γ-MnP4 | r2SCAN | elastic stiffness constant C11: 343 GPa | elastic stiffness constant C12: 84.3 GPa | elastic stiffness constant C13: 39.1 GPa | elastic stiffness constant C22: 315 GPa | elastic stiffness constant C23: 40.5 GPa | elastic stiffness constant C33: 315 GPa
YSc2NiCu2Al3 in Amm2 | r2SCAN | elastic stiffness constant C44: 46.0 GPa | elastic stiffness constant C55: 79.5 GPa | elastic stiffness constant C66: 59.7 GPa
BaMg2AgIn in I4mm | r2SCAN (remark: elastically unstable) | elastic stiffness constant C11: 33.6 GPa | elastic stiffness constant C12: 40.6 GPa | elastic stiffness constant C13: 36.7 GPa | elastic stiffness constant C33: 40.8 GPa | elastic stiffness constant C44: 19.6 GPa | elastic stiffness constant C66: 13.0 GPa
Bi2FePd3O8 in P-1 | r2SCAN+U | elastic stiffness constant C44: 68.0 GPa | elastic stiffness constant C55: 65.2 GPa | elastic stiffness constant C66: 51.8 GPa | elastic stiffness constant C14: 13.0 GPa | elastic stiffness constant C15: -13.9 GPa | elastic stiffness constant C16: 5.1 GPa
C6H15Cl3N3Sc in P21/m | r2SCAN+rVV10 | elastic stiffness constant C46: 1.5 GPa
FeP2TeO8 in P-1 | r2SCAN+U | elastic stiffness constant C24: -0.6 GPa | elastic stiffness constant C25: -4.6 GPa | elastic stiffness constant C26: 4.2 GPa | elastic stiffness constant C34: 0.7 GPa | elastic stiffness constant C35: -20.2 GPa | elastic stiffness constant C36: 3.7 GPa
C5H8N2O5 in P-1 | r2SCAN+rVV10 | elastic stiffness constant C44: 9.9 GPa | elastic stiffness constant C55: 7.6 GPa | elastic stiffness constant C66: 9.0 GPa | elastic stiffness constant C14: -1.7 GPa | elastic stiffness constant C15: -3.6 GPa | elastic stiffness constant C16: -3.7 GPa
ScHf2N3 in P-3m1 | r2SCAN | elastic stiffness constant C11: 497 GPa | elastic stiffness constant C12: 130 GPa | elastic stiffness constant C13: 145 GPa | elastic stiffness constant C33: 473 GPa | elastic stiffness constant C44: 195 GPa | elastic stiffness constant C14: 23.8 GPa
Ca4Cu3Si in Pmm2 | r2SCAN | elastic stiffness constant C11: 102 GPa | elastic stiffness constant C12: 17.4 GPa | elastic stiffness constant C13: 27.4 GPa | elastic stiffness constant C22: 70.8 GPa | elastic stiffness constant C23: 32.6 GPa | elastic stiffness constant C33: 63.6 GPa
ZnZr4N3 in P63/mmc | r2SCAN | elastic stiffness constant C11: 345 GPa | elastic stiffness constant C12: 113 GPa | elastic stiffness constant C13: 111 GPa | elastic stiffness constant C33: 269 GPa | elastic stiffness constant C44: 87.7 GPa
Bi2OSe2 in Cmc21 | r2SCAN+rVV10 | elastic stiffness constant C11: 98.7 GPa | elastic stiffness constant C12: 31.8 GPa | elastic stiffness constant C13: 27.1 GPa | elastic stiffness constant C22: 61.7 GPa | elastic stiffness constant C23: 42.3 GPa | elastic stiffness constant C33: 56.3 GPa
Sr3PtIn3 in C2/m | r2SCAN | elastic stiffness constant C11: 54.7 GPa | elastic stiffness constant C12: 29.5 GPa | elastic stiffness constant C13: 23.7 GPa | elastic stiffness constant C22: 46.7 GPa | elastic stiffness constant C23: 31.6 GPa | elastic stiffness constant C33: 71.2 GPa
M'-fergusonite HoTaO4 | r2SCAN | elastic stiffness constant C11: 336 GPa | elastic stiffness constant C12: 97.1 GPa | elastic stiffness constant C13: 131 GPa | elastic stiffness constant C22: 205 GPa | elastic stiffness constant C23: 99.7 GPa | elastic stiffness constant C33: 340 GPa
Y2Au3Ga in Pmm2 | r2SCAN | elastic stiffness constant C44: 35.0 GPa | elastic stiffness constant C55: 23.5 GPa | elastic stiffness constant C66: 31.7 GPa
Mg2FeTaO6 in P21/m | r2SCAN+U | elastic stiffness constant C46: 5.2 GPa
ThHg2 in P63/mmc | r2SCAN | elastic stiffness constant C11: 148 GPa | elastic stiffness constant C12: 85.8 GPa | elastic stiffness constant C13: 56.9 GPa | elastic stiffness constant C33: 113 GPa | elastic stiffness constant C44: 48.6 GPa
Pd5Ag2Au5 in C2/m | r2SCAN | elastic stiffness constant C11: 189 GPa | elastic stiffness constant C12: 142 GPa | elastic stiffness constant C13: 135 GPa | elastic stiffness constant C22: 187 GPa | elastic stiffness constant C23: 147 GPa | elastic stiffness constant C33: 186 GPa
BaAg8S5 in P21/m | r2SCAN | elastic stiffness constant C46: 0.5 GPa
Sr3AgGa2 in Cmmm | r2SCAN | elastic stiffness constant C44: 25.2 GPa | elastic stiffness constant C55: 27.7 GPa | elastic stiffness constant C66: 5.2 GPa
Nb4Al in Fmmm | r2SCAN | elastic stiffness constant C44: 48.2 GPa | elastic stiffness constant C55: 56.1 GPa | elastic stiffness constant C66: 60.5 GPa
MgIn4S7 in P-3m1 | r2SCAN+rVV10 | elastic stiffness constant C11: 98.2 GPa | elastic stiffness constant C12: 71.8 GPa | elastic stiffness constant C13: 17.2 GPa | elastic stiffness constant C33: 42.3 GPa | elastic stiffness constant C44: 9.8 GPa | elastic stiffness constant C14: -10.3 GPa
CaGa2Te4 in Cccm | r2SCAN+rVV10 | elastic stiffness constant C44: 7.4 GPa | elastic stiffness constant C55: 19.4 GPa | elastic stiffness constant C66: 22.7 GPa
Zr3Co8Cu in R3m | r2SCAN | elastic stiffness constant C11: 220 GPa | elastic stiffness constant C12: 142 GPa | elastic stiffness constant C13: 123 GPa | elastic stiffness constant C33: 255 GPa | elastic stiffness constant C44: 29.4 GPa | elastic stiffness constant C14: -4.2 GPa
Ta2Nb in I4/mmm | r2SCAN | elastic stiffness constant C11: 272 GPa | elastic stiffness constant C12: 152 GPa | elastic stiffness constant C13: 155 GPa | elastic stiffness constant C33: 272 GPa | elastic stiffness constant C44: 53.3 GPa | elastic stiffness constant C66: 52.1 GPa